DFT results

compound & case & functional & remark & harmonic wavenumber [cm^-1] \\
\hline
low-cristobalite SiO₂(101) (single-silanol coverage: 4.9 nm⁻²) & band of the bend of OH bonded to Si (the lower in wavenumber of 2 such; one mode per cell) at the reacting site after the step Ge-O-H* + Hf(NMe2)4 → Ge-O-Hf(NMe2)3* + HNMe2 (earlier: GeCl4 binds at O-H and loses Cl as HCl, then H2O replaces the grafted group's Cl with OH, releasing HCl (three times)), 1.6 nm² surface cell & rev-vdW-DF2 & such values missed their lab check in r2SCAN+rVV10; the product may have lower forms & 1022 \\